Formula	Space group	Case	Theory	Remark	E$_{form}$ [eV]
In2Al3N5	C2	neutral N vacancy (next to 2 Al), 30-atom cell, from the pure elements	vdW-DF2	doubtful: it includes the strain energy of another functional's geometry	3.28
tetragonal HfZrTa$_2$Ge$_2$	I4mm	neutral Zr vacancy, relative to the pure elements, supercell of 30 atoms	PET-OMat-S (machine-learned potential)	-	3.72
monoclinic Mo$_4$P$_3$As$_5$	Cm	neutral As vacancy (site 5 of 5), relative to the pure elements, supercell of 36 atoms	vdW-DF2	doubtful: it includes the strain energy of another functional's geometry	0.32
cubic Ag$_7$Sn	Fm$\bar{3}$m	neutral Sn antisite on the Ag site (next to 10 Ag and 2 Sn), in the tin-rich limit, using a cell of 32 atoms	r2SCAN+rVV10+SOC	-	0.53
orthorhombic W$_2$Mo	Cmmm	neutral W vacancy (next to 4 Mo and 4 W), in the tungsten-rich limit, using a cell of 24 atoms	PET-OMAD-S (machine-learned potential)	-	3.36
rhombohedral Sc$_2$PAs	R$\bar{3}$m	neutral P vacancy, relative to the pure elements, supercell of 28 atoms	r2SCAN+D3(BJ)	-	3.64
rhombohedral Mg$_2$GeO$_4$	R$\bar{3}$	neutral Mg vacancy (site 2 of 2), relative to the pure elements, supercell of 42 atoms	DFT-HSE06	doubtful: it includes the strain energy of another functional's geometry	8.81
orthorhombic HfSe$_5$	Cmcm	neutral Se vacancy (6-fold site), in the hafnium-rich limit, using a cell of 36 atoms	r2SCAN+D3(BJ)	-	0.45
orthorhombic Mg$_2$Rh$_3$Si	Cmmm	neutral Mg vacancy (next to 4 Mg, 8 Rh and 2 Si), relative to the pure elements, supercell of 36 atoms	r2SCAN+SOC	doubtful: it includes the strain energy of another functional's geometry	2.97
HfIr6Ga5	Immm	neutral H interstitial, 24-atom cell, from the pure elements	DFT-HSE06	doubtful: it includes the strain energy of another functional's geometry	0.78
trigonal NbMoCo$_8$Al$_2$	P3m1	neutral Co vacancy (site 1 of 4), relative to the pure elements, supercell of 36 atoms	SevenNet-l3i5 (machine-learned potential)	-	0.97
tetragonal Rh$_2$NiGa$_3$	P4/mmm	neutral Ni vacancy, relative to the pure elements, supercell of 24 atoms	optB88-vdW	doubtful: it includes the strain energy of another functional's geometry	0.19
Ba2ZnGa3Al4	P-4m2	neutral Al vacancy (site 2 of 3), 30-atom cell, from the pure elements	r2SCAN+SOC	doubtful: it includes the strain energy of another functional's geometry	1.02
hexagonal CrB$_2$	P6$_3$/mmc	neutral B vacancy (site 3 of 3), in the boron-rich limit, using a cell of 48 atoms	SevenNet-0 (machine-learned potential)	-	1.47
CoPdAu2In	P3m1	neutral In vacancy, 30-atom cell, from the pure elements	DFT-HSE06	doubtful: it includes the strain energy of another functional's geometry	2.13
orthorhombic Hf$_3$Co$_4$Ge$_2$Si$_2$	Immm	neutral Ge antisite on the Co site, relative to the pure elements, supercell of 33 atoms	DFT-r2SCAN	-	1.23
trigonal In$_5$Ga$_3$Se$_5$S$_3$	P3m1	neutral S antisite on the Ga site (site 3 of 3), relative to the pure elements, supercell of 48 atoms	HSE06+D3(BJ)	doubtful: it includes the strain energy of another functional's geometry	2.55
trigonal In$_2$Ga$_5$AlP$_8$	P3m1	neutral Li at an interstitial site, relative to the pure elements, supercell of 48 atoms	MACE-MPA-0+D3(BJ) (machine-learned potential)	-	-0.26
tetragonal Mg$_3$BN$_3$	P4/mmm	neutral Mg vacancy (4-fold site), relative to the pure elements, supercell of 56 atoms	r2SCAN+rVV10	-	4.84
monoclinic Zn$_6$S$_5$Te	C2	neutral Zn vacancy (site 2 of 3), relative to the pure elements, supercell of 36 atoms	DFT-HSE06	doubtful: it includes the strain energy of another functional's geometry	4.89
triclinic Sn$_2$Si$_4$C$_3$Ge$_3$	P1	neutral Sn antisite on the Ge site (next to 3 Si and 1 Sn), relative to the pure elements, supercell of 24 atoms	DFT-r2SCAN	-	1.07
hexagonal Bi$_3$Se$_3$O	P6$_3$/m	neutral Bi antisite on the Se site, relative to the pure elements, supercell of 28 atoms	vdW-DF3-opt2	doubtful: it includes the strain energy of another functional's geometry	0.97
orthorhombic Al$_3$PAsSb	C222$_1$	neutral Sb vacancy, relative to the pure elements, supercell of 24 atoms	DFT-r2SCAN	-	3.69
rhombohedral In$_8$P$_7$Sb	R3m	neutral Sb antisite on the In site (site 7 of 8), relative to the pure elements, supercell of 48 atoms	AM05	doubtful: it includes the strain energy of another functional's geometry	1.33
monoclinic Ca$_5$MnSe$_6$	C2/m	neutral Mn self-interstitial, relative to the pure elements, supercell of 36 atoms	r2SCAN+rVV10	doubtful: it includes the strain energy of another functional's geometry	2.27
monoclinic Zn$_4$HfSnO$_8$	P2/m	neutral H at an interstitial site, relative to the pure elements, supercell of 28 atoms	DFT (LDA)	doubtful: it includes the strain energy of another functional's geometry	-0.04
WV$_3$Se$_8$	-	neutral Se vacancy (site 4 of 4) in a sheet, relative to the pure elements, supercell of 36 atoms	DFT-r2SCAN	doubtful: it includes the strain energy of another functional's geometry	1.99
InCr4CoSe8	F-43m	neutral Co-on-Se antisite (next to 1 Co and 3 Cr), 28-atom cell, from the pure elements	DFT-PBEsol	doubtful	3.94
tetragonal Ti$_2$InGa	P4/mmm	neutral Ti vacancy, relative to the pure elements, supercell of 32 atoms	DFT-r2SCAN	-	1.63
MgCd3S3Te	Cm	neutral Cd vacancy (site 4 of 6), 32-atom cell, from the pure elements	PET-MAD-S 1.6 (machine-learned potential)	-	2.49
monoclinic YSc$_4$AlN$_6$	Pm	neutral Al antisite on the Sc site (site 2 of 4), relative to the pure elements, supercell of 24 atoms	DFT-HSE06	doubtful: it includes the strain energy of another functional's geometry	2.21
monoclinic CdHgSTe	Pm	neutral Te antisite on the S site (next to 2 Cd and 2 Hg), relative to the pure elements, supercell of 24 atoms	DFT-r2SCAN	-	0.35